DFT results

- beta-Ga₂O₃, substitutional tantalum on the gallium site (Ta_Ga) (4-fold site), 1 in 16: r2SCAN lattice parameter a 12.14 Å, unit-cell edge length b 3.045 Å, length of lattice vector c 5.980 Å, ⟨d⟩ from the doped site to its 4 NNs 1.954 Å, change in average atomic volume 1.786 %
- Ag₇In in Fm3̄m, substitutional zinc on the indium site (Zn_In), 1 in 4: r2SCAN lattice parameter a 8.254 Å, ⟨d⟩ from the doped site to its 12 NNs 2.867 Å, change in average atomic volume -1.251 %
- InAlSb₂ in P4̄m2: HSE06 lattice parameter a 4.493 Å, length of lattice vector c 12.71 Å, mass density 4.987 g/cm^3, mean nearest-neighbour distance 2.735 Å, minimum interatomic distance 2.691 Å
- CaIr₂Sn₂ in Cmme, substitutional strontium on the calcium site (Sr_Ca), 1 in 6: r2SCAN lattice parameter a 6.249 Å, unit-cell edge length b 6.260 Å, length of lattice vector c 11.02 Å, ⟨d⟩ from the doped site to its 16 NNs 3.473 Å, change in average atomic volume 0.640 %